Simulation summary

B2GP-PLYP-D3(BJ)//ωB97X-D3(BJ) gives gaseous Re(NMe2)⁻ (sextet, anion of: (dimethylamido)rhenium) an electronic energy of the quartet relative to the sextet of 0.49 eV.